1. Ga₂CdPt₂Li [P3̄m1]: r2SCAN meta-GGA Pt 5d partial density of states at the Fermi level per eV per Pt atom 0.21, Cd 4d partial density of states at the Fermi level per eV per Cd atom 0.012, Ga 4s partial density of states at the Fermi level per eV per Ga atom 0.074, Ga 4p partial density of states at the Fermi level per eV per Ga atom 0.37
2. NiSi₆₄ [R3̄m]: r2SCAN meta-GGA Bader volume averaged over Ni sites 13.8 Å3, Bader volume averaged over Si sites 20.0 Å3
3. Al₃TiSc₁₂ [P4/mmm]: r2SCAN meta-GGA theoretical bandgap energy 0.0 eV
4. Mg4Au3Zn [P4/mmm]: r2SCAN meta-GGA Au 5d PDOS per atom integrated over occupied states 9.8, occupied Au 5d band centre relative to EF -5.13 eV, Zn 3d PDOS per atom integrated over occupied states 10, occupied Zn 3d band centre relative to EF -7.73 eV